Relaxed structures from a DFT study of interstitial H in amorphous In-Si-Zn oxide (In:Si:Zn = 3:1:2)

They can include metastable forms and reference structures, such as a clean host or a free molecule. Learned potentials proposed many of the starting structures, and made any amorphous part.

A periodic cell (HIn30O85Si10Zn20, charge +1), relaxed in r2SCAN:
146
Lattice="12.3342 0 0 0 12.3342 0 0 0 12.3342" pbc="T T T"
Zn 9.416 11.335 0.409
In 7.065 4.209 0.464
O 5.173 4.93 0.539
O 8.566 5.577 0.573
O 2.424 8.496 0.716
Zn 1.725 6.708 0.807
O 5.998 11.265 1.004
Zn 0.282 11.291 1.185
O 11.029 0.031 1.264
In 11.183 2.228 1.256
Zn 8.133 7.34 1.298
O 10.296 7.752 1.293
Zn 5.718 9.409 1.294
In 3.838 11.792 1.296
O 2.666 2.739 1.479
O 10.99 4.49 1.483
O 7.327 1.217 1.588
In 3.577 4.551 1.83
O 0.091 9.218 2.001
O 1.899 11.717 2.141
O 6.979 8.496 2.341
O 8.639 11.104 2.325
O 1.804 5.632 2.404
O 7.684 3.652 2.47
Si 11.221 8.234 2.546
O 4.158 9.814 2.526
Zn 1.774 1.494 2.655
O 9.648 1.879 2.744
Si 8.016 2.089 2.734
Zn 9.282 4.852 2.661
In 2.071 9.461 2.769
O 0.039 2.486 2.935
In 6.606 11.977 2.948
Zn 10.179 12.009 2.998
O 4.608 0.273 3.085
In 12.249 4.871 3.186
O 8.377 6.457 3.255
O 11.72 7.009 3.519
In 8.337 9.422 3.597
O 10.391 9.134 3.666
O 4.179 4.961 3.754
O 7.472 1.323 4.048
O 2.894 7.977 4.197
In 5.022 8.798 4.151
O 10.374 4.266 4.266
Zn 2.597 5.999 4.367
O 6.641 10.404 4.414
O 2.06 1.163 4.527
In 10.874 2.184 4.604
Si 7.547 6.719 4.613
O 5.948 7.023 4.605
O 1.625 10.618 4.686
In 3.442 11.959 4.654
O 10.89 12.282 4.705
O 0.905 4.694 5.012
Zn 0.556 12.251 5.2
In 5.442 4.687 5.335
O 8.352 7.977 5.324
O 7.553 5.347 5.52
In 10.902 8.003 5.486
O 4.193 10.178 5.586
In 1.787 2.929 5.774
O 3.881 3.071 5.811
Zn 7.728 1.516 5.94
O 4.901 0.552 6.038
O 12.321 1.771 6.028
In 2.342 9.025 5.976
O 9.429 2.484 6.195
O 6.342 2.859 6.22
In 9.422 4.605 6.167
Zn 9.82 11.54 6.23
O 0.541 7.921 6.294
O 2.7 5.646 6.408
In 6.001 11.122 6.43
Si 4.934 2.097 6.559
Zn 0.608 5.895 6.641
O 10.091 9.63 6.569
O 7.899 12.048 6.616
O 10.732 6.208 6.664
O 5.244 5.619 7.277
O 1.779 12.314 7.276
O 3.635 7.768 7.439
In 8.288 8.992 7.376
O 6.268 9.355 7.438
Si 3.694 6.149 7.56
O 10.631 0.053 7.808
O 1.576 2.923 7.871
O 1.904 9.789 7.923
Zn 9.684 1.718 7.972
In 0.245 1.266 8.085
O 4.686 2.188 8.158
O 8.823 4.722 8.211
Zn 0.535 8.353 8.243
Si 2.472 11.258 8.28
O 4.105 11.097 8.401
In 7.009 5.848 8.553
O 8.43 7.361 8.628
O 0.285 6.351 8.663
Zn 3.129 3.299 8.769
In 4.576 9.028 8.763
H 8.449 3.34 8.882
In 10.333 6.2 8.871
O 11.201 2.62 8.99
O 3.226 5.485 9.007
O 8.232 2.363 9.11
O 8.679 10.172 9.151
O 11.757 9.272 9.391
In 10.61 10.978 9.412
In 6.025 2.497 9.732
O 2.242 11.81 9.846
O 12.116 0.063 9.918
Zn 7.33 11.277 9.871
O 6.009 0.333 10.028
O 6.293 4.569 9.991
O 5.662 7.168 9.959
In 1.251 5.584 10.333
O 3.098 8.487 10.32
O 5.981 9.745 10.292
Si 11.522 3.265 10.438
O 3.961 3.211 10.509
O 10.901 4.769 10.471
Zn 8.918 8.708 10.545
Zn 4.275 11.799 10.465
O 10.228 7.308 10.692
O 0.782 3.464 10.799
In 4.519 5.353 10.845
Zn 8.905 1.801 10.935
Si 0.975 11.94 10.908
Si 6.107 8.309 11.052
In 11.801 8.756 11.418
O 8.408 12.303 11.363
O 10.166 10.093 11.479
O 10.666 2.396 11.576
O 7.159 2.547 11.605
O 0.649 10.577 11.726
In 2.675 2.291 11.813
O 7.513 8.153 11.797
Si 3.375 8.964 11.821
O 2.694 5.514 11.857
O 0.236 6.829 11.888
O 3.618 10.56 11.9
O 1.294 0.766 11.979
O 4.276 0.841 12.08
In 6.449 0.594 12.157
O 4.912 8.28 12.216
In 10.569 5.933 12.271

A periodic cell (HIn30O85Si10Zn20, charge +1), relaxed in HSE06:
146
Lattice="12.3342 0 0 0 12.3342 0 0 0 12.3342" pbc="T T T"
Zn 9.432 11.346 0.412
In 7.06 4.22 0.46
O 5.157 4.9 0.535
O 8.565 5.574 0.547
O 2.432 8.496 0.71
Zn 1.737 6.702 0.785
O 6.008 11.265 1.013
Zn 0.291 11.29 1.193
O 11.04 0.044 1.275
In 11.176 2.24 1.267
Zn 8.152 7.337 1.285
O 10.326 7.742 1.294
Zn 5.734 9.4 1.294
In 3.855 11.77 1.31
O 2.691 2.735 1.489
O 10.997 4.503 1.49
O 7.368 1.196 1.572
In 3.596 4.534 1.858
O 0.107 9.217 2.043
O 1.917 11.717 2.138
O 7.023 8.506 2.32
O 7.697 3.641 2.436
O 1.825 5.617 2.389
O 8.656 11.103 2.351
O 4.164 9.791 2.523
Si 11.239 8.218 2.555
Zn 1.776 1.497 2.668
Si 8.026 2.086 2.717
Zn 9.293 4.847 2.666
O 9.656 1.888 2.758
In 2.084 9.461 2.775
O 0.038 2.491 2.93
In 6.623 11.974 2.94
Zn 10.184 12.034 3.005
O 4.621 0.24 3.095
In 12.263 4.871 3.187
O 8.373 6.446 3.242
O 11.735 6.993 3.52
In 8.344 9.417 3.597
O 10.389 9.096 3.673
O 4.198 4.95 3.767
O 7.458 1.335 4.023
O 2.891 7.991 4.206
In 5.015 8.812 4.161
O 10.387 4.265 4.276
Zn 2.614 6.003 4.362
O 6.644 10.402 4.394
O 2.062 1.161 4.542
In 10.884 2.196 4.618
Si 7.534 6.725 4.587
O 5.943 7.042 4.569
O 1.651 10.622 4.686
In 3.446 11.962 4.658
O 10.9 12.297 4.715
O 0.918 4.683 5.01
Zn 0.561 12.251 5.22
In 5.446 4.676 5.343
O 8.331 7.975 5.31
O 7.539 5.348 5.486
In 10.896 8.003 5.492
O 4.202 10.185 5.584
In 1.778 2.922 5.79
O 3.865 3.069 5.834
Zn 7.732 1.537 5.908
O 12.316 1.782 6.042
In 2.34 9.031 5.974
O 4.892 0.55 6.052
O 9.427 2.506 6.19
O 6.324 2.856 6.193
In 9.404 4.624 6.153
Zn 9.823 11.545 6.243
O 0.531 7.932 6.288
O 2.703 5.678 6.402
In 6.026 11.132 6.387
Si 4.927 2.095 6.562
Zn 0.612 5.907 6.634
O 10.059 9.62 6.551
O 7.899 12.068 6.578
O 10.711 6.218 6.663
O 5.253 5.628 7.262
O 1.732 12.288 7.299
O 3.659 7.775 7.445
In 8.28 8.984 7.383
O 6.28 9.406 7.444
Si 3.706 6.158 7.554
O 10.618 0.059 7.829
O 1.584 2.892 7.878
O 1.904 9.772 7.914
Zn 9.688 1.743 7.968
In 0.235 1.269 8.099
O 4.708 2.199 8.16
O 8.804 4.732 8.19
Zn 0.521 8.35 8.239
Si 2.447 11.242 8.293
O 4.075 11.097 8.422
In 6.997 5.84 8.564
O 8.409 7.352 8.616
O 0.267 6.345 8.665
Zn 3.143 3.309 8.757
In 4.581 9.048 8.755
H 8.43 3.331 8.895
In 10.308 6.188 8.866
O 11.197 2.617 9.009
O 3.238 5.471 8.984
O 8.226 2.364 9.12
O 8.687 10.173 9.148
O 11.763 9.292 9.389
In 10.606 10.98 9.419
In 6.018 2.486 9.747
O 12.1 0.064 9.928
Zn 7.327 11.264 9.891
O 2.218 11.791 9.854
O 6.268 4.554 9.976
O 5.657 7.145 9.967
O 6.004 0.333 10.051
In 1.238 5.587 10.324
O 3.122 8.511 10.318
O 5.983 9.724 10.281
Si 11.5 3.279 10.449
O 3.943 3.192 10.517
O 10.839 4.764 10.47
Zn 8.918 8.708 10.546
Zn 4.261 11.794 10.468
O 10.23 7.306 10.675
O 0.747 3.506 10.806
In 4.508 5.334 10.838
Si 0.959 11.942 10.913
Zn 8.891 1.807 10.953
Si 6.099 8.293 11.043
In 11.793 8.754 11.398
O 8.4 12.303 11.37
O 10.167 10.089 11.479
O 10.656 2.409 11.596
O 7.139 2.553 11.616
O 0.63 10.584 11.733
In 2.704 2.266 11.838
O 2.691 5.543 11.808
O 7.506 8.146 11.781
Si 3.388 8.966 11.823
O 0.226 6.836 11.876
O 3.631 10.558 11.914
O 1.295 0.779 11.963
O 4.284 0.826 12.107
In 6.447 0.592 12.165
O 4.919 8.279 12.216
In 10.57 5.935 12.264

A periodic cell (In30O85Si10Zn20), relaxed in r2SCAN:
145
Lattice="12.3342 0 0 0 12.3342 0 0 0 12.3342" pbc="T T T"
Zn 9.429 11.309 0.433
In 7.128 4.205 0.456
O 5.236 4.94 0.524
O 8.607 5.606 0.581
O 2.455 8.528 0.71
Zn 1.757 6.742 0.779
O 6.012 11.318 1.033
In 11.204 2.254 1.226
Zn 0.302 11.314 1.169
O 11.052 0.053 1.255
Zn 8.161 7.377 1.281
O 10.329 7.794 1.274
Zn 5.76 9.46 1.273
In 3.859 11.814 1.32
O 2.666 2.799 1.486
O 11.037 4.529 1.452
O 7.255 1.314 1.628
In 3.619 4.598 1.799
O 0.116 9.266 1.996
O 1.909 11.753 2.138
O 7.014 8.537 2.321
O 8.657 11.15 2.349
O 1.845 5.677 2.382
O 7.72 3.712 2.498
Si 11.252 8.269 2.53
O 4.173 9.84 2.51
Zn 1.797 1.528 2.648
Zn 9.323 4.907 2.632
O 9.66 1.912 2.709
Si 8.03 2.143 2.752
In 2.092 9.491 2.768
O 0.056 2.512 2.909
In 6.622 12.033 2.969
Zn 10.204 12.064 2.99
O 4.618 0.308 3.109
In 12.293 4.905 3.154
O 8.428 6.517 3.247
O 11.766 7.047 3.491
In 8.355 9.461 3.6
O 4.211 4.981 3.74
O 10.413 9.161 3.652
O 7.531 1.359 4.072
In 5.045 8.831 4.131
O 10.42 4.314 4.228
O 2.922 8.005 4.19
Zn 2.632 6.025 4.353
O 6.637 10.422 4.392
O 2.087 1.206 4.522
In 10.903 2.227 4.581
Si 7.575 6.762 4.594
O 5.976 7.057 4.57
O 1.647 10.65 4.683
In 3.454 11.993 4.669
O 10.934 12.33 4.69
O 0.953 4.734 4.98
Zn 0.583 12.299 5.194
In 5.48 4.713 5.322
O 8.368 8.02 5.321
O 7.581 5.381 5.485
In 10.937 8.065 5.476
O 4.21 10.203 5.574
In 1.832 2.978 5.773
O 3.928 3.102 5.814
O 4.93 0.579 6.031
Zn 7.789 1.528 5.979
O 0.025 1.845 6.001
In 2.379 9.055 5.975
In 9.471 4.665 6.124
O 9.469 2.541 6.16
O 6.39 2.88 6.209
Zn 9.859 11.615 6.235
O 0.579 7.97 6.275
O 2.728 5.681 6.402
In 6.015 11.139 6.418
O 7.922 12.019 6.527
Si 4.983 2.122 6.555
Zn 0.633 5.944 6.612
O 10.803 6.266 6.616
O 10.117 9.685 6.56
O 1.792 0.005 7.258
O 5.28 5.652 7.255
O 3.663 7.796 7.443
In 8.311 9.048 7.373
O 6.283 9.361 7.4
Si 3.731 6.173 7.555
O 10.663 0.165 7.779
O 1.637 2.926 7.868
O 1.92 9.819 7.919
Zn 9.667 1.952 8.016
In 0.241 1.308 8.053
O 8.916 4.794 8.138
O 4.763 2.199 8.157
Zn 0.557 8.384 8.229
Si 2.494 11.289 8.264
O 4.123 11.12 8.364
In 7.089 5.834 8.527
O 8.45 7.418 8.631
O 0.318 6.388 8.655
Zn 3.191 3.256 8.784
In 10.362 6.232 8.849
In 4.614 9.062 8.76
O 11.259 2.709 8.968
O 3.262 5.51 8.999
O 8.191 1.751 9.126
O 8.693 10.247 9.136
O 11.765 9.33 9.343
In 10.627 11.048 9.342
In 6.275 2.46 9.6
O 2.269 11.845 9.833
O 12.139 0.102 9.899
O 6.336 4.535 9.915
Zn 7.383 11.4 9.872
O 5.703 7.135 9.982
O 5.959 0.324 10.085
In 1.323 5.618 10.31
O 3.13 8.522 10.316
O 6.028 9.727 10.258
Si 11.539 3.32 10.436
O 3.975 3.224 10.517
O 10.893 4.81 10.477
Zn 8.938 8.764 10.519
Zn 4.26 11.841 10.495
O 10.259 7.359 10.669
O 0.793 3.531 10.812
In 4.583 5.312 10.817
Zn 8.964 1.705 10.89
Si 0.993 11.981 10.892
Si 6.142 8.306 11.04
In 11.827 8.8 11.366
O 10.696 2.404 11.547
O 10.199 10.133 11.452
O 8.363 12.265 11.481
O 7.248 2.571 11.586
O 0.68 10.612 11.705
In 2.693 2.333 11.822
O 7.552 8.176 11.789
Si 3.414 8.99 11.819
O 2.756 5.552 11.853
O 0.278 6.876 11.851
O 3.648 10.586 11.908
O 1.304 0.808 11.963
O 4.264 0.883 12.14
In 6.435 0.667 12.175
O 4.951 8.311 12.215
In 10.604 5.983 12.25

A periodic cell (HIn30O85Si10Zn20, net moment 1 μB), relaxed in r2SCAN:
146
Lattice="12.3342 0 0 0 12.3342 0 0 0 12.3342" pbc="T T T"
H 8.93 3.007 0.219
O 5.208 4.869 0.546
In 7.062 4.113 0.7
O 8.526 5.57 0.746
Zn 1.707 6.693 0.8
O 2.32 8.505 0.755
O 6.009 11.248 1.114
O 11.15 0.105 1.218
In 11.187 2.306 1.239
Zn 0.293 11.175 1.154
Zn 8.164 7.402 1.326
Zn 5.753 9.368 1.325
O 2.636 2.687 1.395
In 3.871 11.739 1.368
O 11.003 4.513 1.456
O 10.265 7.58 1.46
O 7.056 1.402 1.746
In 3.537 4.516 1.742
O 0.024 9.232 2.039
O 1.877 11.734 2.064
O 1.808 5.609 2.371
O 7.008 8.47 2.406
O 4.138 9.745 2.521
Zn 1.74 1.45 2.582
Si 11.211 8.196 2.629
O 9.582 1.895 2.683
O 7.646 3.722 2.732
Zn 9.256 4.965 2.673
In 2.043 9.471 2.78
O 8.472 11.222 2.779
Zn 10.101 12.082 2.797
Si 7.955 2.128 2.862
O 0.035 2.533 2.91
In 6.538 12.017 3.103
O 4.528 0.177 3.23
In 12.258 4.897 3.154
O 8.43 6.489 3.546
O 11.836 7.025 3.582
O 4.16 4.935 3.7
In 8.293 9.433 3.719
O 10.366 9.063 3.775
O 7.521 1.345 4.2
O 10.39 4.296 4.202
O 2.869 7.975 4.224
In 4.95 8.814 4.217
Zn 2.591 6.002 4.325
O 2.049 1.203 4.444
In 10.845 2.208 4.55
O 6.503 10.338 4.508
O 10.882 0.007 4.551
O 1.563 10.617 4.627
O 5.906 7.025 4.684
Si 7.515 6.811 4.821
In 3.367 12.016 4.896
O 0.942 4.739 4.965
Zn 0.49 12.287 5.113
In 5.406 4.718 5.317
O 8.241 8.13 5.5
In 10.936 8.092 5.599
In 1.868 2.977 5.661
O 4.117 10.176 5.728
O 3.976 3.039 5.765
O 7.527 5.491 5.827
O 0.031 1.912 5.891
In 9.491 4.722 6.05
In 2.264 9.068 5.957
O 5.046 0.558 6.063
Zn 7.843 1.535 6.101
Zn 9.883 11.667 6.116
O 9.497 2.579 6.234
O 6.423 2.908 6.311
O 2.709 5.623 6.405
O 0.559 7.917 6.35
In 6.059 11.109 6.437
Si 5.024 2.107 6.58
Zn 0.629 5.897 6.612
O 10.781 6.271 6.665
O 8.004 12.007 6.713
O 10.093 9.703 6.762
O 2.116 12.329 6.941
O 5.206 5.661 7.245
O 11.311 12.14 7.413
Si 3.665 6.134 7.586
O 3.486 7.758 7.553
In 8.223 9.057 7.567
O 6.198 9.415 7.553
O 1.68 2.901 7.77
In 0.309 1.335 7.881
O 1.745 9.875 7.858
O 4.702 2.14 8.16
Zn 9.506 2.73 8.226
O 9.04 4.657 8.157
Si 2.328 11.341 8.203
In 7.091 5.699 8.36
Zn 0.806 8.213 8.373
O 8.425 7.261 8.515
O 0.355 6.283 8.674
In 10.839 10.681 8.747
Zn 3.166 3.255 8.791
In 4.472 9.033 8.822
O 3.84 11.111 8.764
In 10.378 6.274 8.902
O 11.33 2.598 8.976
O 3.241 5.425 9.022
O 8.224 1.731 9.202
O 8.802 10.293 9.288
O 11.739 8.981 9.372
O 1.415 12.072 9.387
Zn 7.925 12.024 9.562
In 6.115 2.385 9.69
O 6.304 4.457 9.763
O 5.63 7.063 10.041
O 6.127 0.267 10.105
O 5.804 9.667 10.335
Si 11.64 3.299 10.411
In 1.377 5.603 10.356
O 2.952 8.428 10.377
O 11.356 12.053 10.358
O 3.994 3.146 10.525
O 10.892 4.745 10.459
Zn 4.559 11.549 10.582
O 0.886 3.531 10.733
O 10.092 7.296 10.743
In 4.627 5.256 10.831
Zn 8.914 8.905 10.83
Si 0.578 11.943 10.825
Zn 8.942 1.995 11.039
Si 6.008 8.252 11.094
In 11.817 8.718 11.445
O 8.529 0.142 11.501
O 10.846 2.367 11.526
O 7.08 2.58 11.642
O 1.106 0.82 11.742
O 0.7 10.537 11.652
In 2.727 2.105 11.76
O 2.798 5.543 11.899
O 0.226 6.782 11.864
O 7.419 8.176 11.86
Si 3.3 8.933 11.865
O 3.555 10.526 11.931
O 10.171 9.785 12.016
Zn 10.143 11.653 12.002
O 4.328 0.733 12.108
In 6.571 0.516 12.24
In 10.522 5.917 12.267
O 4.821 8.234 12.282

A periodic cell (HIn30O85Si10Zn20, net moment 1 μB), relaxed in HSE06:
146
Lattice="12.3342 0 0 0 12.3342 0 0 0 12.3342" pbc="T T T"
H 8.805 2.793 0.373
O 5.183 4.824 0.559
In 7.069 4.155 0.656
O 8.539 5.578 0.69
O 2.334 8.493 0.75
Zn 1.728 6.672 0.782
O 6.029 11.252 1.128
O 11.155 0.123 1.225
Zn 0.312 11.194 1.155
In 11.154 2.334 1.254
Zn 8.191 7.404 1.317
Zn 5.766 9.366 1.31
O 2.66 2.678 1.418
O 10.304 7.582 1.445
In 3.896 11.725 1.395
O 11.008 4.537 1.464
O 7.076 1.373 1.749
In 3.568 4.477 1.812
O 0.043 9.242 2.066
O 1.898 11.752 2.058
O 1.841 5.585 2.367
O 7.05 8.503 2.374
O 4.14 9.732 2.513
Zn 1.729 1.452 2.599
Si 11.235 8.187 2.627
O 9.586 1.907 2.711
O 7.659 3.726 2.669
Zn 9.274 4.966 2.657
Si 7.956 2.141 2.846
In 2.055 9.464 2.774
O 8.501 11.241 2.847
Zn 10.127 12.106 2.821
O 0.025 2.545 2.903
In 6.562 12.02 3.106
In 12.277 4.899 3.161
O 4.55 0.148 3.251
O 8.416 6.51 3.463
O 11.861 7.012 3.567
O 4.192 4.91 3.744
In 8.303 9.429 3.711
O 10.372 9.029 3.776
O 7.492 1.388 4.186
O 10.401 4.313 4.214
O 2.868 7.984 4.223
In 4.944 8.837 4.219
Zn 2.624 6.002 4.335
O 2.055 1.212 4.463
O 6.506 10.334 4.49
O 10.909 0.034 4.57
In 10.855 2.234 4.566
O 5.899 7.06 4.632
O 1.588 10.617 4.61
Si 7.497 6.81 4.74
In 3.369 12.017 4.896
O 0.964 4.731 4.973
Zn 0.508 12.294 5.141
In 5.434 4.689 5.352
O 8.238 8.099 5.465
In 10.923 8.088 5.601
In 1.864 2.968 5.691
O 7.507 5.454 5.684
O 4.12 10.181 5.721
O 3.962 3.04 5.819
O 0.026 1.93 5.909
In 2.263 9.075 5.938
In 9.451 4.745 6.037
O 5.023 0.553 6.092
Zn 7.846 1.55 6.077
Zn 9.889 11.663 6.114
O 9.49 2.613 6.228
O 6.407 2.893 6.318
O 0.55 7.927 6.332
O 2.735 5.649 6.408
In 6.077 11.124 6.396
Si 5.015 2.098 6.609
Zn 0.646 5.908 6.607
O 10.746 6.281 6.667
O 8.003 12.018 6.66
O 10.074 9.688 6.754
O 2.081 12.307 6.924
O 5.241 5.665 7.262
O 11.291 12.143 7.436
In 8.21 9.046 7.541
Si 3.695 6.14 7.591
O 3.534 7.76 7.558
O 6.208 9.472 7.555
O 1.675 2.863 7.791
O 1.787 9.852 7.844
In 0.264 1.35 7.896
O 8.972 4.687 8.14
O 4.726 2.138 8.191
Zn 9.463 2.767 8.218
Si 2.303 11.34 8.193
Zn 0.768 8.225 8.344
In 7.045 5.739 8.489
O 8.397 7.272 8.515
O 0.339 6.291 8.662
Zn 3.171 3.242 8.796
In 4.448 9.088 8.803
In 10.811 10.701 8.768
O 3.805 11.145 8.787
In 10.344 6.264 8.886
O 11.281 2.598 8.995
O 3.252 5.41 9.007
O 8.197 1.711 9.169
O 8.792 10.284 9.261
O 11.77 9.045 9.377
O 1.361 12.052 9.357
Zn 7.889 11.989 9.574
In 6.136 2.37 9.717
O 6.286 4.428 9.827
O 6.117 0.271 10.146
O 5.659 7.001 10.066
In 1.361 5.608 10.332
O 5.79 9.628 10.308
Si 11.6 3.323 10.417
O 10.83 4.755 10.441
O 2.98 8.454 10.374
O 11.339 12.068 10.376
O 3.97 3.124 10.546
Zn 4.533 11.566 10.602
O 0.834 3.575 10.722
O 10.114 7.303 10.708
In 4.591 5.226 10.85
Zn 8.917 8.898 10.817
Si 0.565 11.95 10.816
Zn 8.988 1.911 10.975
Si 6.006 8.226 11.08
In 11.825 8.721 11.426
O 8.52 0.092 11.492
O 10.814 2.416 11.552
O 1.129 0.831 11.698
O 7.172 2.579 11.664
O 0.691 10.555 11.654
In 2.758 2.079 11.801
O 2.78 5.56 11.847
O 7.417 8.18 11.839
O 0.226 6.793 11.85
Si 3.319 8.929 11.868
O 10.183 9.773 11.995
O 3.58 10.518 11.96
Zn 10.148 11.638 12.029
O 4.344 0.722 12.146
In 6.589 0.514 12.254
In 10.534 5.933 12.251
O 4.833 8.22 12.276

A periodic cell (HIn30O85Si10Zn20, charge -1), relaxed in r2SCAN:
146
Lattice="12.3342 0 0 0 12.3342 0 0 0 12.3342" pbc="T T T"
H 9.065 2.901 0.567
O 5.302 4.786 0.561
In 7.181 3.973 0.71
O 2.315 8.498 0.742
O 8.505 5.58 0.761
Zn 1.722 6.676 0.811
Zn 0.253 11.239 1.137
O 5.997 11.276 1.099
O 11.098 0.148 1.227
In 10.883 2.406 1.228
Zn 8.104 7.376 1.342
Zn 5.743 9.398 1.295
In 3.841 11.766 1.349
O 2.647 2.691 1.403
O 10.994 4.615 1.491
O 10.243 7.614 1.461
In 3.597 4.503 1.731
O 7.042 1.451 1.769
O 0.01 9.25 2.026
O 1.849 11.74 2.051
O 1.843 5.587 2.372
O 6.965 8.482 2.406
Zn 1.623 1.488 2.537
O 4.124 9.758 2.496
Si 11.203 8.21 2.623
Zn 9.244 4.99 2.693
O 12.26 2.537 2.829
O 7.629 3.739 2.846
In 2.027 9.489 2.751
O 8.459 11.225 2.789
Zn 10.093 12.087 2.821
O 9.51 1.838 2.885
Si 7.889 2.137 2.961
In 12.271 4.893 3.146
In 6.516 12.009 3.089
O 4.509 0.173 3.213
O 8.43 6.529 3.556
O 11.844 7.042 3.574
O 4.186 4.932 3.701
In 8.286 9.425 3.708
O 10.361 9.07 3.782
O 10.4 4.316 4.218
O 2.874 7.97 4.195
In 4.95 8.81 4.178
O 7.359 1.333 4.254
Zn 2.61 5.993 4.311
O 2.027 1.211 4.396
O 6.492 10.33 4.492
In 10.853 2.209 4.558
O 1.566 10.609 4.609
O 10.906 12.306 4.567
O 5.909 7.033 4.694
Si 7.515 6.825 4.838
In 3.355 12.023 4.874
O 0.955 4.728 4.954
Zn 0.495 12.279 5.091
In 5.436 4.696 5.31
O 8.237 8.146 5.514
In 1.884 2.965 5.644
In 10.945 8.085 5.593
O 4.115 10.174 5.702
O 3.993 3.025 5.75
O 7.541 5.496 5.832
O 0.041 1.912 5.883
In 2.275 9.057 5.931
O 5.033 0.546 6.066
Zn 7.848 1.512 6.124
In 9.504 4.712 6.061
Zn 9.898 11.647 6.118
O 9.491 2.566 6.239
O 0.571 7.908 6.337
O 6.428 2.9 6.358
O 2.71 5.621 6.402
In 6.053 11.098 6.42
Si 5.023 2.093 6.59
Zn 0.641 5.889 6.61
O 10.797 6.269 6.67
O 8.011 11.971 6.696
O 10.116 9.688 6.778
O 2.117 12.318 6.906
O 5.212 5.661 7.223
O 11.298 12.151 7.432
O 3.495 7.754 7.543
O 6.199 9.41 7.546
Si 3.675 6.129 7.579
In 8.23 9.066 7.577
O 1.71 2.878 7.746
O 1.751 9.867 7.829
In 0.305 1.342 7.874
O 4.682 2.115 8.164
Zn 9.517 2.721 8.247
O 9.057 4.655 8.16
Si 2.327 11.336 8.173
In 7.102 5.698 8.343
Zn 0.814 8.21 8.361
O 8.437 7.257 8.502
O 0.377 6.286 8.675
O 3.834 11.107 8.748
Zn 3.166 3.268 8.796
In 4.471 9.036 8.811
In 10.847 10.678 8.76
O 11.37 2.677 8.917
In 10.394 6.267 8.91
O 3.262 5.429 9.02
O 8.244 1.711 9.201
O 8.809 10.288 9.295
O 11.773 8.99 9.382
O 1.407 12.059 9.353
Zn 7.945 12.031 9.588
In 6.135 2.358 9.663
O 6.308 4.435 9.703
O 6.126 0.232 10.085
O 5.655 7.031 10.058
O 5.799 9.643 10.32
Si 11.672 3.313 10.391
In 1.425 5.628 10.361
O 2.95 8.42 10.368
O 11.369 12.052 10.353
O 3.991 3.153 10.521
O 10.916 4.761 10.472
Zn 4.551 11.559 10.572
O 0.928 3.558 10.69
O 10.099 7.312 10.739
Si 0.593 11.94 10.809
In 4.691 5.209 10.861
Zn 8.922 8.92 10.852
Zn 8.951 2.018 11.114
Si 6.011 8.237 11.091
O 8.518 0.137 11.513
O 10.921 2.336 11.454
In 11.841 8.725 11.457
O 7.025 2.542 11.58
O 1.153 0.799 11.716
O 0.711 10.544 11.655
In 2.716 2.136 11.758
O 2.853 5.55 11.915
O 0.245 6.786 11.867
O 7.417 8.199 11.87
Si 3.301 8.925 11.857
O 3.563 10.517 11.921
O 10.196 9.807 12.003
Zn 10.148 11.679 12.003
O 4.307 0.736 12.087
In 6.558 0.552 12.233
In 10.499 5.945 12.273
O 4.82 8.226 12.277
